compound	space group	case	functional	remark	result
gas-phase LuCl3 fragmenting into LuCl2 and atomic chlorine	-	-	B2GP-PLYP-D3(BJ)//ωB97X-D3(BJ)	not checked against measurements	D_0 5.13 eV
polar orthorhombic (Pca21) ZrO2 with Gd on 3.12% of the cation sites and Nb on 3.12% of the cation sites	-	stress-free, one quasi-random Zr30GdNbO64 cell	r2SCAN+rVV10	-	ECN of Gd 6.8; average first-shell bond length of Gd 2.291 Å; ECN of Zr 6.7; average first-shell bond length of Zr 2.146 Å; ECN of Nb 6.4; average first-shell bond length of Nb 2.044 Å
freestanding HfO2 membrane with (101) faces and 6 cation layers, derived from the tetragonal P42/nmc polymorph	-	Miller indices based on a 3.6 × 3.6 × 5.2 Å unit cell, unpassivated, 2 Nd_Hf + 1 V_O per 45 Å² cell, Nd in the surface cation layer	one-shot HSE06 on r2SCAN+rVV10 orbitals and geometries	not checked against measurements; the doped film is only metastable; the k-mesh can miss a band edge; 4f levels left out	E_vac − E_VBM at the surface closest to the dopants 7.60 eV; ionization energy at the surface far from the dopants 7.91 eV; electron affinity of the surface near the dopants 1.85 eV; χ (surface far from the dopants) 2.16 eV; theoretical VBM–CBM gap (counting any surface states) 5.75 eV
one Ru atom on free-standing monolayer h-BN with a four-atom hole (one N and its three neighbours) whose 6 rim atoms each carry one H	-	-	rev-vdW-DF2 on r2SCAN+rVV10 geometries	the same calculation in r2SCAN+rVV10 missed its lab check; a lower state that displaces an atom of the sheet isn't counted	E_sheet + E_free atom − E_sheet+atom at the most stable site 1.16 eV; energy of the most strongly bound site measured from the adatom state on the pristine sheet -0.01 eV
Sc-substituted wurtzite GaN (16.7% cation-site substitution)	-	(0001) film, +1% epitaxial strain, one Ga40Sc8N48 SQS supercell	r2SCAN+rVV10	-	mean Ga charge state from Bader partitioning, positive for electron loss 1.65 e; mean Sc charge state from Bader partitioning, positive for electron loss 1.90 e; mean N charge state from Bader partitioning, positive for electron loss -1.69 e
gaseous NHF2	-	name: difluoroamine	ωB97M-V//ωB97X-D3(BJ)	-	weight of F-centered 2p orbitals in the fragmented anion's excess-electron orbital 58 %; weight of N-centered 2p orbitals in the fragmented anion's excess-electron orbital 40 %; root-mean-square radius of the orbital occupied by the excess electron in the dissociated anion 1.6 Å
the aqueous conversion of [NiF2(OH)(H2O)3]⁻ (distorted octahedral, triplet) to [NiF2(OH)(H2O)2]⁻ (square pyramidal, triplet)	-	balanced by liquid water	r2SCAN-D4/SMD//B3LYP-D4 with no outer waters	not checked against measurements	standard Gibbs energy change at 25 °C 10.0 kJ mol⁻¹
CH3-capped (101) facet of SiO2 in the α-cristobalite phase with 4.9 Si–CH3 bonds per nm²	-	F atom (in C4F6; bonded to C; F-C 1.37 Å; one of 3 alike) of reacted hexafluorobutadiene (turned into C5H3F6 (with CH3 from the slab, on Si)), adsorbed at an areal density of 0.61/nm²	r2SCAN on r2SCAN+rVV10 geometries	other products may be lower	ground-state partial charge on F from Bader analysis -0.67 e; final-state Bader charge of F, including the core-hole charge 0.06 e; ΔN_Bader of the adsorbate (core-hole state minus ground state, overestimates charge transfer) 0.31; max–min spread in initial-state F 1s chemical shifts among like atoms 0.13 eV
the gas-phase reaction MoO2Br2 + HOSiH2OSiH2OH → MoO2(OSiH2OSiH2OH)Br + HBr	-	path: proton relay through the neighboring OH; second reactant: a molecular model of a pair of neighbouring silanols; surface modeled: silica	PW6B95-D3(BJ) on a saddle from the learned potential OrbMol-v2	not checked against measurements; DFT didn't confirm this saddle; the direct proton transfer may be lower	singlet TS electronic energy with respect to the isolated reactants 32.2 kJ mol⁻¹
monoclinic HfO2	P21/c	S on O's site, on the O site with 3 Hf neighbours at a mean 2.08 Å, net spin 0 μB at charge 0 and 1 μB at charge -1	r²SCAN	one charge would lose its carrier to a band; such energies were too low in their lab check	optical ionization energy (vertical) for electron detrapping from charge -1 0.38 eV
a-Al2O3 functionalized with OH at 7.2 groups/nm²	-	Cl atom (bonded to Si; Cl-Si 2.21 Å; one of 2 alike) of intact adsorbed Si2Cl6, adsorbed at an areal density of 0.90/nm²	r2SCAN ΔSCF on r2SCAN+rVV10 geometries	its lab check passed, but had no case like this; one small patch, and a learned potential made the glass; the surface is metastable, as it has a lower form; a bond of the surface opens	chlorine 2p3/2 ionisation energy referred to the adsorbate-free surface's vacuum level after calibration against a single measured line 203.82 eV
clean Si0.25Ge0.75(001)-2×1, strained to the lattice of Si (−3.0%)	-	reaction SiH2Cl2(g) → SiHCl2* + H* (dissociative adsorption) at the two atoms of one dimer (bare Si and bare Si), 2.36 nm² cell	r2SCAN+rVV10	this method missed its lab check on barriers; one random arrangement of the alloy	activation barrier relative to the adsorbed state 0.18 eV; ETS relative to separated reactants -0.20 eV; energy barrier of the reverse step 2.13 eV; overall kinetic barrier (largest cumulative energy climb between any state and a later one) 0.18 eV
amorphous InGaZnO4 of low density (5.24 g/cm³)	-	In atom (neighbours O at 2.10, 2.10, 2.12, 2.19 and 2.23 Å; nearest metal Zn at 2.98 Å; 3.66 Å from the defect) at an O vacancy holding one H (charge 0; as H on metal; the missing O was bonded to 1 In, 1 Ga and 1 Zn; nearest metals Zn at 1.9 Å, In at 2.3 Å, Ga at 3.2 Å, In at 3.7 Å and In at 3.8 Å)	r²SCAN	not checked against measurements; a learned potential made the glass; it may ionize in a larger cell; this method's Ga and In couplings were 30 to 70% too small in two measured radicals; the isotropic part lacks core polarization; this form is never the stable one in HSE06	a_iso(¹¹⁵In) 474 MHz; smallest-magnitude principal value of the ¹¹⁵In hyperfine tensor 471 MHz; second-strongest principal hyperfine coupling to the indium-115 nucleus 471 MHz; strongest principal hyperfine coupling to the indium-115 nucleus 481 MHz
gas-phase dissociation Ir(thd)(CO)2⁻ → Ir(CO)2 + thd⁻	-	thd: 2,2,6,6-tetramethyl-3,5-heptanedionato	ωB97M-V//ωB97X-D3(BJ)	not checked against measurements	D(0 K) 2.27 eV
the gas-phase ion-pair formation e⁻ + Si(O)MeF → SiOF⁻ + CH3⁺ + e⁻	-	-	B2GP-PLYP-D3(BJ)//ωB97X-D3(BJ)	not checked against measurements	0 K thermochemical limit for the reaction 10.62 eV
in-layer sulfur interstitial in freestanding single-layer 2H-WS2 biaxially compressed by 2%	-	-	rev-vdW-DF2	the same atoms are lower as another defect; such values missed their lab check	(2+/+) defect level above the top of the valence band -0.49 eV; (2+/+) defect level below the bottom of the conduction band 2.37 eV; vacuum-referenced (+2/+1) charge transition level -6.34 eV; (+/0) defect level above the top of the valence band 0.22 eV; (+/0) defect level below the bottom of the conduction band 1.66 eV; vacuum-referenced (+1/0) charge transition level -5.63 eV